According to r²SCAN on HSE06 geometries, the carbon–nitrogen complex (C<sub>Ge</sub>–N<sub>Ge</sub>) in Ge (germanium) (at the measured lattice, charge 0, spin 1/2, about C3v symmetry, nucleus: Ge with 4 Ge at 2.44 to 2.47 Å, 3.54 Å from the atom with the most spin, mean of 3 alike) (remark: the isotropic part lacks core polarization) has an isotropic ⁷³Ge hyperfine coupling a of -14.2 MHz and an axial ⁷³Ge hyperfine coupling b (A∥ = a + 2b) of -2.75 MHz.